Task: estimate the B2GP-PLYP-D3(BJ)//ωB97X-D3(BJ) result for the gas-phase dissociative ionization e⁻ + MoCpMe(CO)3 → MoMe(CO)3 + Cp⁺ + 2 e⁻ (remark: not checked against measurements).
Answer: 0 K thermochemical limit for the reaction 12.66 eV

Task: estimate the ωB97M-V//ωB97X-D3(BJ) result for the gas-phase dissociative ionization e⁻ + Bi(NMe2)3 → Bi(NMe2)2⁺ + NMe2 + 2 e⁻ (remark: not checked against measurements).
Answer: 0 K thermochemical limit for the reaction 8.14 eV